uncovered (0001) face of ruthenium, surface Ru atom (bonded to 9 Ru, and to 2 Si of the adsorbate; 0.1 Å above the adsorbate-free surface's top heavy atom) beside reacted Si2H6 (split into H2Si2 (on Ru) and 4 × H (on Ru)), adsorbed at an areal density of 0.99/nm²
functional: PBEsol ΔSCF on r²SCAN+rVV10 geometries
remark: its lab check passed, but had no case like this; other products may be lower
Ru 3d5/2 binding energy (referenced to the Fermi level, calibrated to one measured line): 279.63 eV
Ru 3d5/2 chemical shift referenced to the substrate's own Ru 3d5/2 line: -0.37 eV